## Pb2SnS2Te [P-3m1, trigonal], neutral Te antisite on the S site, 24-atom cell
DFT-HSE06 results
average displacement of first-nearest-neighbor atoms away from the defect site: 0.144 Å
maximum change in position of a host atom: 0.205 Å

## MgBeZnTe3 [P3m1, trigonal], neutral Te-site vacancy (next to 3 Be and 1 Zn), 24-atom cell
DFT-HSE06 results
average displacement of first-nearest-neighbor atoms away from the defect site: 0.003 Å
maximum change in position of a host atom: 1.578 Å

## RuIr6Ni [P4/mmm, tetragonal], neutral Ir-site vacancy (next to 8 Ir and 4 Ni), 32-atom cell
DFT-r2SCAN results
average displacement of first-nearest-neighbor atoms away from the defect site: -0.016 Å
maximum change in position of a host atom: 0.025 Å

## Zr8CN7 [P4/mmm, tetragonal], neutral N-site vacancy (site 1 of 4), 32-atom cell
DFT-r2SCAN results
average displacement of first-nearest-neighbor atoms away from the defect site: 0.029 Å
maximum change in position of a host atom: 0.051 Å

## Ca2VO3 [Immm, orthorhombic], neutral O-site vacancy (site 2 of 2), 36-atom cell
DFT-r2SCAN results
average displacement of first-nearest-neighbor atoms away from the defect site: 0.017 Å
maximum change in position of a host atom: 0.060 Å

## Sn2Si3 [I-4m2], neutral Sn-on-Si antisite (site 1 of 3), 30-atom cell
DFT-r2SCAN results
average displacement of first-nearest-neighbor atoms away from the defect site: 0.167 Å
maximum change in position of a host atom: 0.178 Å

## TaW6Mo [Cmmm, orthorhombic], neutral W-site vacancy (site 2 of 3), 32-atom cell
DFT-r2SCAN results
average displacement of first-nearest-neighbor atoms away from the defect site: -0.036 Å
maximum change in position of a host atom: 0.085 Å

## PtSSe [P-3m1, trigonal], neutral Se-site vacancy, 24-atom cell
r2SCAN+D3(BJ) results
average displacement of first-nearest-neighbor atoms away from the defect site: 0.002 Å
maximum change in position of a host atom: 0.042 Å

## MgCo6SbAs3 [P-6m2], neutral Mg-on-Co antisite (4-fold site), 33-atom cell
DFT-r2SCAN results
average displacement of first-nearest-neighbor atoms away from the defect site: 0.180 Å
maximum change in position of a host atom: 0.201 Å

## ordered W0.75Mo0.25Se0.5Te1.5 [P-6m2, hexagonal], neutral Te-site vacancy (site 1 of 3), 36-atom cell
r2SCAN+rVV10 results
average displacement of first-nearest-neighbor atoms away from the defect site: -0.222 Å
maximum change in position of a host atom: 0.259 Å

## tristrontium diphosphide [P-3m1, trigonal], neutral Sr-site vacancy (12-fold site), 30-atom cell
DFT-PBEsol results
average displacement of first-nearest-neighbor atoms away from the defect site: -0.100 Å
maximum change in position of a host atom: 0.426 Å

## MgScNO [P4/mmm, tetragonal], neutral N-site vacancy, 32-atom cell
DFT-r2SCAN results
average displacement of first-nearest-neighbor atoms away from the defect site: 0.062 Å
maximum change in position of a host atom: 0.075 Å